Computed values

compound & space group & method & result \\
\hline
Cs3Sn2Br7 & I4/mmm & r2SCAN+rVV10 & B/G 2.58; longitudinal elastic wave velocity (v_l) 2.64 km s⁻¹; transverse wave speed c_T 1.33 km s⁻¹; mean acoustic wave velocity 1.50 km s⁻¹; θ_D 130 K; amorphous limit of the lattice thermal conductivity 0.25 W/(m·K) \\
CoCrCl6 & C2 & r2SCAN+U+rVV10 & mean atoms-in-molecules (AIM) basin volume for Co 8.6 Å3; mean atoms-in-molecules (AIM) basin volume for Cr 9.0 Å3; mean atoms-in-molecules (AIM) basin volume for Cl 25.5 Å3 \\
Rb2Cu(H2P2O7)2·2H2O & P-1 & r2SCAN+U & opposite-spin valence band edge below the VBM 0.37 eV; width of the fully spin-polarized energy window above the CBM 2.73 eV \\
CuInHfS4 & Imma & r2SCAN meta-GGA & average QTAIM charge of Cu 0.61 e; average QTAIM charge of In 1.44 e; average QTAIM charge of Hf 2.25 e; average QTAIM charge of S -1.08 e \\
trinickel silicide & Pm-3m & r2SCAN meta-GGA & D(E_F) 0.51 per eV per atom \\
SmMn7O12 & Im-3 & r2SCAN+U & samarium electric field gradient (V_zz) 0.00 ×10²¹ V/m²; oxygen electric field gradient (V_zz) -6.48 ×10²¹ V/m²; O-site field-gradient asymmetry parameter 0.47; modulus of the oxygen nuclear quadrupole coupling e²Qq/h 4.01 MHz; highest zero-field quadrupole resonance frequency of the O nuclei 1.16 MHz \\
Pb2PaCl8 & C2/m & r2SCAN+rVV10 shifted to the HSE06 gap & real part of the refractive index for E ∥ b at 589 nm 1.85; refractive index at 589 nm in a direction 13° from the a axis 1.91; n(589 nm) at 10° from c 1.95 \\
La2FeN3 & Immm & r2SCAN meta-GGA & n(N 2p) per atom summed over filled states 4.0; N 2p-band center vs. VBM (occupied states) -2.15 eV \\
C13H9NO4 & P-1 & r2SCAN+rVV10 shifted to the HSE06 gap & direct-transition absorption onset at α = 10 × 10⁴ cm⁻¹ 1.63 eV; ideal solar cell efficiency for a 0.5 μm thick absorber with direct absorption only 18.0 % \\
KFeCr2O7(O2) & P2_1/m & r2SCAN+U & magnetic moment at the Fe site 3.91 μB \\
ZrNb2Tc3 & P4/mmm & r2SCAN meta-GGA & interband ε_2 averaged over 800–2500 nm 17 \\
Zr2Ni21B6 & Fm-3m & r2SCAN meta-GGA & minimum nickel–boron bond distance d_min 2.06 angstrom; Ni–Ni nearest-neighbor distance 2.39 angstrom; minimum zirconium–nickel bond distance d_min 2.47 angstrom \\
Na6PdAu2 & R-3m & r2SCAN meta-GGA & volume 23.9 Å3/atom \\
NiSeO3 & C2/m & HSE06 hybrid DFT & calculated minimum direct band gap 4.11 eV \\
caesium selenide & Pnma & r2SCAN + spin-orbit coupling & VB spin splitting 0.00 meV; spin-splitting coefficient α_VB 0.00 eV Å; conduction-electron spin splitting 0.00 meV; conduction-band spin-splitting coefficient α 0.00 eV Å \\
Cs2Au2TiTe4 & C222 & r2SCAN+rVV10 & hole effective mass along a 0.35 m₀; c-axis hole mass m_h,c 0.38 m₀; hole mass along the b-axis 25 m₀ \\